First-principles data

optB86b-vdW on r2SCAN geometries run on titanium diboride in P6/mmm, vacancy-assisted Be migration, replacing titanium, with a titanium-site vacancy as its partner (remark: not checked against measurements; may not be converged with the cell's size) finished: solute-vacancy binding energy (positive if they attract) = -0.01 eV
r²SCAN run on niobium disilicide in P6_222, vacancy-assisted K migration, replacing silicon, with a silicon-site vacancy as its partner (remark: not checked against measurements) finished: solute-vacancy binding energy (positive if they attract) = 2.18 eV
r²SCAN run on Sc-Al compound ScAl in Pm-3m, vacancy-assisted In migration, replacing aluminum, with an aluminum-site vacancy as its partner (remark: not checked against measurements) finished: solute-vacancy binding energy (positive if they attract) = 0.05 eV
r²SCAN run on niobium diboride in P6/mmm, vacancy-assisted Cr migration, replacing niobium, with a niobium-site vacancy as its partner (remark: not checked against measurements; the ideal crystal is unstable in this method) finished: solute-vacancy binding energy (positive if they attract) = 0.00 eV